Q: What does DFT-r2SCAN give for Nb2MoRu [Fm-3m]?
A: The bulk elastic modulus is 241 GPa.

Q: What does DFT-r2SCAN give for triclinic Al1 Cl4 Sb2 Se2 [P-1]?
A: The bulk elastic modulus is 10 GPa.